Calculated properties

Task: estimate the r2SCAN+rVV10 result for Sb7Te (C2/m, no. 12).
Answer: rigidity modulus 20 GPa and Young's modulus E 54 GPa

Task: estimate the r2SCAN+D4 result for Mo4S35 (P-1).
Answer: rigidity modulus 13 GPa and Young's modulus E 33 GPa

Q: What does r2SCAN+rVV10 give for Au7SnRuSb7F48 (P1, no. 1)?
A: The rigidity modulus is 7 GPa and the Young's modulus E is 20 GPa.

Q: What does r2SCAN+rVV10 give for Cu2MgGeSe4 (I-4, no. 82)?
A: The rigidity modulus is 25 GPa and the Young's modulus E is 66 GPa.

Q: What does r²SCAN give for CsCoGa4Sb2 (P4/mmm, no. 123)?
A: The rigidity modulus is 19 GPa and the Young's modulus E is 49 GPa.

Task: estimate the r²SCAN result for Ba4NiFeMo2O12 (P4/mmm).
Answer: rigidity modulus 70 GPa and Young's modulus E 182 GPa

Q: What does r2SCAN+rVV10 give for ordered Mg0.25Zn0.75As (P2_1, no. 4)?
A: The rigidity modulus is 38 GPa and the Young's modulus E is 95 GPa.

Task: estimate the r²SCAN result for Ti9Si12Se2S (Imm2).
Answer: rigidity modulus 97 GPa and Young's modulus E 234 GPa

Task: estimate the r2SCAN+rVV10 result for Sc2Cr2GeO11 (R-3, no. 148).
Answer: rigidity modulus 25 GPa and Young's modulus E 63 GPa

Task: estimate the r²SCAN result for TaPtAl (Imma, no. 74).
Answer: rigidity modulus 131 GPa and Young's modulus E 331 GPa

Task: estimate the r²SCAN result for Tb2Fe2NiSi5 (Ibam, no. 72).
Answer: rigidity modulus 87 GPa and Young's modulus E 214 GPa

Q: What does r²SCAN give for TiVCoHg (P4/nmm, no. 129)?
A: The rigidity modulus is 38 GPa and the Young's modulus E is 103 GPa.